Computed values

Crystal  Symmetry  Case  Method  Remark  ΔE_f [eV per atom]
GaWB  Cmcm  -  PET-MAD-S 1.6 (machine-learned potential)  -  -0.17
Nb2SrLi2O7  I4/mmm  -  DFT-PBEsol  -  -2.79
ordered Ta0.5Nb0.5O2F  Pmmm  superlattice, 3/3 stacking  SevenNet-l3i5 (machine-learned potential)  -  -2.77
NbTaCN  P3m1  superlattice, 3/3 stacking  DFT-PBEsol  -  -0.81
Nb3AsP2  Imm2  -  SevenNet-0 (machine-learned potential)  -  -0.84
In3AsSb2  P3m1  -  rVV10  doubtful: it includes the strain energy of another functional's geometry  -0.09
TiSe2 (titanium(IV) selenide)  -  sheet  DFT (LDA)  -  -1.09
ordered SnTe0.25S0.25Se0.5  P4/mmm  superlattice, 2/2 stacking  DFT-PBE  -  -0.36